a threefold-coordinated As with a dangling bond (bonded to three Ga) near the HfO₂/GaAs(110) interface (1.2 Å into the GaAs from interface 2, the lower (110) face of GaAs against HfO2, total charge +1, reaction: As-H + H in a bond of the channel → bare As + H2) was studied in HISS (remark: one path at one site in one model; the bonds that change differ from those named; the H2 is bound to the site; a lower spin state wasn't relaxed; not checked against measurements), where its energy of the initial state relative to the neutral dangling bond alone, H2 in the gas and a hole at the valence edge of GaAs equals -1.55 eV. Within r2SCAN meta-GGA, an As_2O≡Ga• centre near the interface of Al₂O₃ on Ga-terminated GaAs(001) (0.5 Å into the GaAs from interface 2, the lower cation-terminated (001) face of GaAs against Al2O3, total charge +1, reaction: Ga-H + H in a bond of the channel → bare Ga + H2) (remark: one path at one site in one model; the bonds that change differ from those named; the reactants have a lower arrangement; not checked against measurements) is found to have an energy of the initial state relative to the neutral dangling bond alone, H2 in the gas and a hole at the valence edge of GaAs of -0.06 eV.